intergranular diffusion of Mn along the Σ5 (210)[001] symmetrical tilt boundary in fcc Cu; r2SCAN (remark: this method missed its lab check); energy change on segregation from the lowest-energy site in bulk Cu (negative if energetically favourable) -0.30 eV